Calculated properties

## KBaMn4P4 (space group P4/mmm)
r2SCAN meta-GGA results
enthalpy of formation: -0.86 eV per atom